Formula, Method, Remark, Adatom binding energy relative to the free atom (negative = bound) [eV]
a single Ag adatom on Rh(111) under 3% of biaxial compression, DFT-PBEsol, the same calculation in r2SCAN+rVV10 missed its lab check on metal adatoms, -2.725
single Ti adatom on 3%-biaxially-tensile-strained monolayer WSe2, r2SCAN+rVV10, this method missed its lab check on metal adatoms, -1.694
a single Al adatom on Ir(111) under 3% of biaxial compression, RPBE, the same calculation in r2SCAN+rVV10 missed its lab check on metal adatoms, -3.697